First-principles data

formula	symmetry	method	E_f [eV/atom]
Mn2Co	Imma	r²SCAN	-0.11
hexagonal RhFeCr	P6̄m2	r²SCAN	-0.02
orthorhombic Ni₄Sr₃Ge₄	Immm	r²SCAN	-0.48
CoAuS2	P2/c	r²SCAN	-0.37